Computed values

With DD-PBE0 on HSE06 geometries, we obtain for a B substitutional on Si complexed with a N substitutional on O in HfSiO$_4$ (hafnium silicate) (I4$_1$/amd) (charge -1, spin 1/2, about Cs symmetry, nucleus: O with 1 Si at 1.62 Å and 2 Hf at 2.11 to 2.25 Å, 2.86 Å from the atom with the most spin, mean of 2 alike) a ¹⁷O A$_{iso}$ of -2.21 MHz, an electron–nuclear dipolar coupling constant T for ¹⁷O (A∥ = A$_{iso}$ + 2T) of -1.42 MHz and a Voronoi spin population of the atom of 0.006 electrons. Calculations on Au on Al's site in α-Al2O3 (R-3c) (charge 0, spin 1, about C3 symmetry, nucleus: O with 4 Al at 1.85 to 1.97 Å, 4.75 Å from the atom with the most spin, mean of 3 alike) with PBEsol on HSE06 geometries yield a ¹⁷O A$_{iso}$ of -1.83 MHz, an electron–nuclear dipolar coupling constant T for ¹⁷O (A∥ = A$_{iso}$ + 2T) of -1.08 MHz, a nuclear quadrupole coupling constant of ¹⁷O of 2.38 MHz and a Voronoi spin population of the atom of 0.013 electrons. With DD-PBE0 on HSE06 geometries, we obtain for a vacancy of O next to a vacancy of O in ZrSiO4 (I41/amd) (charge +1, spin 1/2, about C2v symmetry, nucleus: O with 1 Si at 1.63 Å and 2 Zr at 2.05 to 2.29 Å, 5.52 Å from the atom with the most spin, mean of 2 alike) a ¹⁷O A$_{iso}$ of -5.96 MHz, an electron–nuclear dipolar coupling constant T for ¹⁷O (A∥ = A$_{iso}$ + 2T) of -0.48 MHz, a nuclear quadrupole coupling constant of ¹⁷O of -3.04 MHz and a Voronoi spin population of the atom of 0.003 electrons. With HSE, we obtain for a N substitutional on O complexed with a S substitutional on O in quartz (silica) (P3$_2$21) (charge 0, spin 1/2, about C1 symmetry, nucleus: O with 2 Si at 1.61 to 1.62 Å, 3.12 Å from the atom with the most spin) a ¹⁷O A$_{iso}$ of -2.88 MHz, an electron–nuclear dipolar coupling constant T for ¹⁷O (A∥ = A$_{iso}$ + 2T) of -1.13 MHz, a nuclear quadrupole coupling constant of ¹⁷O of -5.47 MHz, a quadrupole asymmetry parameter of 0.24, a Voronoi spin population of the atom of 0.007 electrons and a net p-electron spin within the atom's projector augmented-wave sphere of 0.004 electrons. Calculations on a Ni substitutional on Mg in MgO (magnesium oxide) (charge -1, spin 1/2, about D2h symmetry, nucleus: O with 5 Mg at 1.99 to 2.09 Å and 1 Ni at 2.23 Å, 2.23 Å from the atom with the most spin, mean of 2 alike) with DD-PBE0 on HSE06 geometries yield a ¹⁷O A$_{iso}$ of -9.53 MHz, an electron–nuclear dipolar coupling constant T for ¹⁷O (A∥ = A$_{iso}$ + 2T) of -2.42 MHz, a nuclear quadrupole coupling constant of ¹⁷O of -0.17 MHz and a Voronoi spin population of the atom of 0.006 electrons. With r2SCAN on HSE06 geometries, we obtain for an Os substitutional on Ti in rutile (titanium dioxide) (charge +3, spin 1/2, about D2h symmetry, nucleus: O with 1 Os at 1.84 Å and 2 Ti at 2.14 to 2.15 Å, 1.84 Å from the atom with the most spin, mean of 2 alike) (remark: in a test radical the isotropic part was over 25% off the all-electron value) a ¹⁷O A$_{iso}$ of 1.74 MHz and an electron–nuclear dipolar coupling constant T for ¹⁷O (A∥ = A$_{iso}$ + 2T) of 1.87 MHz. Calculations on a Ge substitutional on Y complexed with a vacancy on the O sublattice in cubic yttria (Ia$\bar{3}$) (charge -2, spin 1/2, on the Y site with 6 O at a mean 2.28 Å, about C1 symmetry, nucleus: O with 3 Y at 2.15 to 2.23 Å, 3.29 Å from the atom with the most spin) with HSE yield a ¹⁷O A$_{iso}$ of -16.2 MHz, an electron–nuclear dipolar coupling constant T for ¹⁷O (A∥ = A$_{iso}$ + 2T) of -3.98 MHz, a nuclear quadrupole coupling constant of ¹⁷O of -0.83 MHz, a quadrupole asymmetry parameter of 0.36, a Voronoi spin population of the atom of 0.038 electrons and a PAW-sphere s spin population of the atom of 0.002 electrons. Calculations on a F substitutional on O complexed with a Ti substitutional on Hf in HfO$_2$ (hafnia) (Pca2$_1$) (charge -1, spin 1, on the O site with 3 Hf at a mean 2.10 Å, about C1 symmetry, nucleus: O with 3 Hf at 2.09 to 2.18 Å and 1 Ti at 2.23 Å, 2.23 Å from the atom with the most spin) with HSE (remark: the electron may be partly the host's own) yield a ¹⁷O A$_{iso}$ of 1.10 MHz, an electron–nuclear dipolar coupling constant T for ¹⁷O (A∥ = A$_{iso}$ + 2T) of 0.85 MHz, a nuclear quadrupole coupling constant of ¹⁷O of -1.24 MHz, a quadrupole asymmetry parameter of 0.78, a Voronoi spin population of the atom of 0.036 electrons and a net p-electron spin within the atom's projector augmented-wave sphere of 0.005 electrons. Calculations on an Ag substitutional on Ga in β-gallium(III) oxide (charge -1, spin 1/2, on the Ga site with 6 O at a mean 2.00 Å, about C1 symmetry, nucleus: O with 2 Ga at 1.80 Å and 1 Ag at 2.08 Å, 2.08 Å from the atom with the most spin) with PBEsol on HSE06 geometries yield a ¹⁷O A$_{iso}$ of -75.6 MHz, an electron–nuclear dipolar coupling constant T for ¹⁷O (A∥ = A$_{iso}$ + 2T) of -15.8 MHz, a nuclear quadrupole coupling constant of ¹⁷O of 7.14 MHz and a Voronoi spin population of the atom of 0.103 electrons. With HSE, we obtain for Hf on La's site next to interstitial O in hexagonal La2O3 (P-3m1) (charge 0, spin 1/2, about Cs symmetry, nucleus: O with 1 Hf at 2.02 Å, 1 O at 2.13 Å and 2 La at 2.47 Å, part of the defect, 2.13 Å from the atom with the most spin) (remark: this charge is never the stable one) a ¹⁷O A$_{iso}$ of -77.9 MHz, an electron–nuclear dipolar coupling constant T for ¹⁷O (A∥ = A$_{iso}$ + 2T) of -73.6 MHz, a nuclear quadrupole coupling constant of ¹⁷O of -7.96 MHz, a quadrupole asymmetry parameter of 0.04, a Voronoi spin population of the atom of 0.465 electrons and a PAW-sphere s spin population of the atom of 0.012 electrons. Calculations on a F substitutional on O complexed with a Ga substitutional on Hf in HfZrO$_4$ (HZO) (Pc) (polar orthorhombic phase, Hf and Zr in alternate (001) planes, charge -1, spin 1/2, on the O site with 2 Hf and 1 Zr at a mean 2.11 Å, about C1 symmetry, nucleus: O with 1 Ga at 1.97 Å, 1 Hf at 2.09 Å and 1 Zr at 2.10 Å, 1.97 Å from the atom with the most spin) with DD-PBE0 on HSE06 geometries (remark: this charge is never the stable one) yield a ¹⁷O A$_{iso}$ of -112 MHz, an electron–nuclear dipolar coupling constant T for ¹⁷O (A∥ = A$_{iso}$ + 2T) of -12.0 MHz, a nuclear quadrupole coupling constant of ¹⁷O of -2.71 MHz and a Voronoi spin population of the atom of 0.084 electrons. Calculations on a F substitutional on O complexed with a La substitutional on Zr in monoclinic zirconium dioxide (charge +1, spin 1/2, on the O site with 3 Zr at a mean 2.09 Å, about C1 symmetry, nucleus: O with 2 Zr at 2.06 to 2.12 Å, 1 O at 2.10 Å and 1 La at 2.36 Å, with the most spin) with DD-PBE0 on HSE06 geometries (remark: a lower, rearranged state exists) yield a ¹⁷O A$_{iso}$ of -53.7 MHz, an electron–nuclear dipolar coupling constant T for ¹⁷O (A∥ = A$_{iso}$ + 2T) of -78.7 MHz, a nuclear quadrupole coupling constant of ¹⁷O of -7.93 MHz and a Voronoi spin population of the atom of 0.478 electrons.